{"compound": "InGaZnO₄ in the amorphous state", "system": "O atom (bonded to 1 Ga and 3 Zn; to 1 Ga and 2 Zn without the defect; 3.26 Å from the defect) at an O vacancy holding one H (charge +1; as H on metal; the missing O was bonded to 1 In, 1 Ga and 2 Zn; nearest metals Ga at 1.9 Å, Zn at 2.3 Å, Zn at 2.4 Å, In at 2.5 Å and Zn at 3.2 Å)", "method": "DFT-r2SCAN", "remark": "not checked against measurements; a learned potential made the glass; without the cell's charged background, about 0.2 eV higher per unit of positive charge; with the core hole its sign may differ", "O 1s XPS binding energy shift (initial-state approximation) referenced to the mean of all O sites in the defect-free film [eV]": -0.03, "initial-state O 1s core-level binding energy shift relative to the same atom in the defect-free structure [eV]": 0.25}